Compound  Symmetry  Case  Functional  Remark  Result  experiment
first transition state in the aqueous cleavage of the Si-N bond of Si(NH2)3-NHSi(OH)3 (a cluster model of silicon nitride) by F⁻  -  3 further explicit waters, etchant at 1 mol/L, associative path; at this point: Si-F forms  ωB97M-V/SMD//B3LYP-D4  -  Wiberg bond order (WBO) of the silicon–nitrogen bond to the leaving group 0.73; IAO charge on the central Si atom 1.73 e; IAO atomic charge on the departing N atom -1.21 e; Si-F WBO (bond being formed) 0.18  -
4-layer stack of InSe in AbbA BccB CbbC BccB stacking  -  stacking notation starts at the bottom, capitals mark anions  LDA  not checked against measurements  interlayer spacing between layers 1 and 2 from the bottom (nearest atomic planes) 2.871 Å; interlayer spacing between layers 2 and 3 from the bottom (nearest atomic planes) 2.949 Å; interlayer spacing between layers 3 and 4 from the bottom (nearest atomic planes) 2.949 Å  -
4H-silicon carbide  -  defect pair of an O-on-C substitution and an As-on-Si substitution, lowest-energy structure taken separately for each charge  DD-r2SCAN  not checked against measurements  algebraically smallest eigenvalue of P_ij, the elastic dipole tensor, in the +1 charge state with E_F at the valence-band edge (positive if the crystal expands) -4.0 eV; middle eigenvalue of the elastic dipole tensor, charge state +1, E_F at the valence band maximum (positive for lattice expansion) 0.9 eV; P_max(q = +1, E_F = E_VBM), largest eigenvalue of the elastic dipole tensor (positive = expansion) 20.4 eV  -
Si22C22O33H66 model of organosilicate glass (SiCOH) with a methyl-to-silicon ratio of 1  -  one N2 molecule, at the limiting aperture of a single model cell, centered 1.95 Å from the closest atom of the undeformed glass, with a nearest contact of 2.54 Å from diffusant N to network H  r2SCAN+rVV10  the glass is a bond-switching model; the top is approximate, as no saddle converged  site-to-site jump distance across the barrier 4.6 Å; Δr_max of the glass atoms (initial to final state of the jump) 0.8 Å; diffusion barrier of that individual hop from its less stable site, with coarser settings 0.09 eV; single-jump E_a from the more stable side (coarser settings) 0.26 eV  -
wurtzite GaN with Mg on 2.08% of the cation sites and O on 2.08% of the anion sites  -  stress-free, one quasi-random Ga47MgN47O cell, lowest unconstrained path found for polarization reversal in 48 formula units  r²SCAN  not checked against measurements  polarisation switching barrier 111.2 meV per formula unit  -
ordered Ge0.25Si0.75  P-4m2  Pt-on-Ge substitution, ordered alloy, elemental reference states for all atomic chemical potentials  r2SCAN with HSE06 band edges  not checked against measurements  defect formation energy at mid-gap 0.17 eV; preferred defect charge q with the electron chemical potential at mid-gap 0.00 e  -
oxygen vacancy (V_O) close to the interface between amorphous HfO2 and amorphous InGaZn4O7  -  6.6 Å into the amorphous InGaZn4O7 from interface 2, total charge +2, reaction: H in the O vacancy + H on a nearby anion → the vacancy + H2  HISS  one path at one site in one model; not checked against measurements  E_a (forward) 1.81 eV; activation energy of the reverse reaction 0.85 eV; reaction energy 0.96 eV  -
FeSi-type ruthenium monosilicide  -  interstitial Co atom  r²SCAN  this charge state isn't settled  distance between Co and its nearest neighbor Si in the 0 charge state 2.04 Å  -
gas-phase DEA channel GaCl3(C2H4) + e⁻ → GaCl2(C2H4)⁻ (as loosely bound fragments) + Cl  -  -  PBE0-D3(BJ)//ωB97X-D3(BJ)  not checked against measurements  thermochemical reaction threshold ΔE(0 K) 1.39 eV  -
interstitial Pb in amorphous Si3N4  -  charge state 0, averaged over the lowest-energy site in each cell  HSE06 on r2SCAN geometries  not checked against measurements; a learned potential made the glass; the guest binds to a flaw of the glass in some cells  incorporation energy relative to an isolated Pb atom -0.88 eV  -
subsurface oxygen occupying an interstitial position in Si-terminated tetragonal MoSi2(112)  -  weakest-bound O at 4.8 atoms/nm² (4/cell), most stable subsurface site at depth ≤ 2.15 Å, others still adsorbed  RPBE on rescaled rev-vdW-DF2 geometries  the same calculation in rev-vdW-DF2 missed its lab check on pure metals  energy relative to adsorbed O 2.40 eV  -
gas-phase dissociation Rh(MeCp)(cod) → Rh(cod) + MeCp  -  cod: 1,5-cyclooctadiene  r2SCAN-D4//ωB97X-D3(BJ)  not checked against measurements  BDE(0 K) 3.84 eV  -
gas-phase reaction [BeF2]2 → 2 BeF2  -  -  ωB97M-V//PBE0-D3(BJ)  not checked against measurements  dissociation enthalpy (T = 298 K) 147.6 kJ mol⁻¹; ΔG (298 K, 1 bar) 106 kJ mol⁻¹; ΔG (500 K, 1 bar) 76 kJ mol⁻¹; ΔG (700 K, 1 bar) 47 kJ mol⁻¹  -
gaseous bis(tert-butyl)tellurium (Te(tBu)2)  -  Te atom (bonded to 2 C), single molecule in vacuum  RPBE ΔSCF on r2SCAN+rVV10 geometries  its lab check passed, but lacked some of these elements; its calibration, in a metal, may not carry over  Te 3d5/2 binding energy (referenced to the vacuum level, calibrated to one measured line) 578.58 eV  -
wurtzite gallium nitride  P63mc  defect pair of an interstitial H atom and a S-on-N substitution, charge 0, Cs symmetry, local vibrational mode: the highest of 3, mainly a stretch of Ga-H  r²SCAN  -  mode kinetic energy fraction on the defect H 0.98; inclination to the c axis of the motion of the hydrogen atom in the defect 71 deg  -
hexagonal close-packed ruthenium  -  -  r2SCAN+SOC  not checked against measurements  total EPC strength λ 0.476; λ_tr along the a axis 0.508; transport EPC constant λ_tr (c axis) 0.480; logarithmic mean phonon energy, ω_log 23.6 meV  electron–phonon coupling constant 0.4